α-cristobalite SiO$_2$(101) with single silanols (one OH per surface Si) at 4.9 per nm², reaction O-WCl4* + BH3 → O-WHCl3* + BH2Cl (ligand swap with a co-reactant; following O-H* + WCl5 → O-WCl4* + HCl; the grafted W is bonded to one O and one OH of the surface), surface supercell of 1.63 nm² | HSE06-D3(BJ)//r²SCAN+rVV10 with a ωB97M-V cluster correction (remark: not checked against measurements) | E$_{ads}$ of the unreacted molecule (negative = bound) -0.89 eV | energy change on going from the separated reactants to the separated products -0.01 eV | reaction energy from separated reactants to adsorbed products, before desorption -0.84 eV | energy required to desorb the gaseous product 0.83 eV
otherwise H-passivated C(111) diamond surface, reaction H(g) + SiH2Cl* → SiH2* + HCl(g) (abstraction by a radical) at a surface C atom, neighbouring C site occupied by H, cell area 0.88 nm² | r²SCAN+rVV10 (remark: not checked against measurements) | E$_{ads}$ of the unreacted molecule (negative = bound) -0.11 eV | energy change on going from the separated reactants to the separated products -0.04 eV | reaction energy from separated reactants to adsorbed products, before desorption -0.19 eV | energy required to desorb the gaseous product 0.15 eV
bare amorphous Al$_2$O$_3$ surface, ligand transfer O* + NbCl5 → O-NbCl4* + Cl*, which hands Cl to a top Al atom (originally bonded to 3 O), cell area 1.11 nm² | r²SCAN+rVV10 (remark: not checked against measurements; a ligand has nearly transferred in the adsorbed state; one patch of a glass that a learned potential made) | adsorption energy E$_{ads}$ prior to reaction, with negative values for exothermic adsorption -2.79 eV
β-Si3N4(0001) with 6.0 NH2 and 6.0 NH per nm², reaction N-H* + In(NMe2)3 → N-In(NMe2)2* + HNMe2 (first ligand exchange), 1.50 nm² cell | rev-vdW-DF2//r²SCAN+rVV10 (remark: not checked against measurements) | binding energy of the reactant to the surface (negative if bound) -1.23 eV | final-state energy with the by-product desorbed, referenced to the isolated reactants -1.05 eV | reaction energy from separated reactants to separated products at the most favorable site found -1.23 eV | reaction energy from isolated reactants to adsorbed products (before desorption) -1.55 eV | ΔE$_{des}$ (gaseous product) 0.50 eV
Si(100)-(2×1):Br with one Br on each dimer atom, etch step (*Si)2SiBr2 + HBr(g) → (*Si)SiBr3 + *SiH (HBr breaking the Si-Si back bond; once the site has reacted with 1 Br2), cell area 1.18 nm² | rev-vdW-DF2//r²SCAN+rVV10 (remark: not checked against measurements; includes the strain of a crowded layer; one ligand starts as a bridge to another atom) | adsorption energy E$_{ads}$ prior to reaction, with negative values for exothermic adsorption -0.18 eV
clean Cu(100), reaction H2O → OH* + H* (dissociative adsorption), surface supercell of 1.01 nm² | r²SCAN+rVV10 (remark: not checked against measurements) | E$_{ads}$ of the unreacted molecule (negative = bound) -0.49 eV | E(product) − E(separated reactants) -0.66 eV | energy change from the separated reactants to the product, at the best site located -0.81 eV
bixbyite In$_2$O$_3$(111) ALD starting surface with 3.4 bridging hydroxyls (OH) per nm², reaction O-InMe(dmp)* + H2O → O-In(OH)(dmp)* + CH4 (co-reactant's ligand exchange; following O-H* + InMe2(dmp) → O-InMe(dmp)* + CH4; the grafted In is bonded to one O and one OH of the surface; dmp = 3-dimethylaminopropyl), surface supercell of 1.78 nm² | HSE06-D3(BJ)//r²SCAN+rVV10 (remark: not checked against measurements) | E$_{ads}$ of the unreacted molecule (negative = bound) -1.08 eV | energy change on going from the separated reactants to the separated products -0.52 eV | reaction energy at the most stable site found, from separated reactants to separated products -0.84 eV | reaction energy from separated reactants to adsorbed products, before desorption -0.77 eV | energy required to desorb the gaseous product 0.25 eV
F-covered monoclinic HfO$_2$($\bar{1}$11), 18.3 F atoms/nm², ligand transfer F* + CH3COOH → CH3COO* + HF, which hands CH3COO to a top Hf atom (originally bonded to 5 F and 3 O), cell area 1.31 nm² | r²SCAN+rVV10 (remark: not checked against measurements; the starting site has a lower form; the surface is metastable, as it has a lower form) | adsorption energy E$_{ads}$ prior to reaction, with negative values for exothermic adsorption -1.50 eV
H-terminated Ge(100)-(2×1) with one H per dimer atom, reaction Ge-H* + SiH2Cl2 → Ge-SiH2Cl* + HCl (ligand exchange on a hydrogen-ended surface), surface supercell of 1.28 nm² | rev-vdW-DF2//r²SCAN+rVV10 (remark: not checked against measurements) | E$_{ads}$ of the unreacted molecule (negative = bound) -0.26 eV | energy change on going from the separated reactants to the separated products 0.45 eV | reaction energy from separated reactants to adsorbed products, before desorption 0.25 eV | energy required to desorb the gaseous product 0.20 eV
GaAs(110), with one OH on each top Ga and one H on each top As, reaction O-H* + WF6 → O-WF5* + HF (first ligand exchange), 1.35 nm² cell | RPBE//r²SCAN+rVV10 (remark: not checked against measurements) | E$_{ads}$ of the unreacted molecule (negative = bound) 0.40 eV | energy change on going from the separated reactants to the separated products -0.20 eV | reaction energy from separated reactants to adsorbed products, before desorption -0.54 eV | energy required to desorb the gaseous product 0.34 eV
(11$\bar{2}$0) face of GaN, otherwise bare, reaction N2H4(g) + H* → N2H3* + H2(g) (exchange with a surface group; the molecule's H atom bonds to the surface group's H atom, and the rest of the molecule stays on the surface) at a surface Ga atom, simulation cell of area 1.14 nm² | RPBE//r²SCAN+rVV10 (remark: not checked against measurements) | binding energy of the reactant to the surface (negative if bound) -1.18 eV | final-state energy with the by-product desorbed, referenced to the isolated reactants -0.06 eV | reaction energy from isolated reactants to adsorbed products (before desorption) 0.02 eV | ΔE$_{des}$ (gaseous product) -0.08 eV
bare (110)-oriented In$_{0.5}$Ga$_{0.5}$As substrate, etch step CHF3(g) → CHF2 (on 1 As) + F (on 1 Ga) (CHF3 breaking its C-F bond), in-plane cell area of 1.46 nm² | rev-vdW-DF2//r²SCAN+rVV10 (remark: not checked against measurements; the alloy is an ordered stand-in) | adsorption energy ΔE$_{ads}$ of the unreacted species (more negative = more strongly bound) -0.23 eV | energy change on forming the product from the separated reactants -0.65 eV